- V_O near the m-ZrO₂(001)/a-SiO₂ interface, 0.6 Å into the amorphous SiO2 from interface 2, at a site bonded to 1 Si + 1 Zr: HSE06 hybrid DFT (remark: one site in one model; this method missed its lab check) isotropic Si-29 hyperfine coupling constant of the atom with the largest spin density, charge state +1 -946.4 MHz
- sapphire (Al₂O₃), calcium at the aluminum position adjacent to a copper interstitial defect, charge 0, atom: Al with 6 O at 1.80 to 2.14 Å and 1 Cu at 2.17 Å, 2.2 Å from the defect: r2SCAN ΔSCF (remark: such values missed their lab check, which had only other elements) ΔBE(Al 2p) vs. defect-free bulk -0.25 eV, initial-state term of ΔE_B(Al 2p) (defective minus perfect crystal) -0.02 eV, screening contribution to the Al 2p binding-energy shift with respect to the pristine crystal -0.23 eV
- pristine Mo(110), band of the Si-H stretch of SiH bonded to four Mo (one mode per cell) at the reacting site after the step SiH2Cl* → SiH2* + Cl* (earlier: SiH2Cl2 dissociates at its bond to Cl), 1.1 nm² cell: rev-vdW-DF2 (remark: such values missed their lab check in r2SCAN+rVV10; the product may have lower forms) harmonic wavenumber 2107 1/cm
- scission of the silicon–oxygen bond of Si(OH)₃-OB(OH)₂, a cluster model of borosilicate glass, by HF plus HCl in water, 3 further explicit waters, etchant at 1 mol/L, its parts already together, associative path: LC-ωPBE-D3(BJ)/SMD//B3LYP-D4 (remark: this method missed its lab check) Gibbs free energy of the reactant complex relative to the separated reactants at 25 °C 20.8 kJ/mol, free energy of TS1 (Si–F formation with H transfer) relative to the isolated reactants at 25 °C 56.9 kJ/mol, G_rel of the 1st intermediate (adduct, T = 25 °C, referenced to separated reactants) 29.4 kJ/mol, Gibbs free energy of the second transition state (H transfer) relative to the separated reactants at 25 °C 36.1 kJ/mol, Gibbs energy ΔG of the 2nd intermediate (addition complex) relative to the infinitely separated reactants at 25 °C 29.7 kJ/mol, Gibbs free energy change from the isolated reactants to transition state 3 (silicon–oxygen bond scission) at 25 °C 33.2 kJ/mol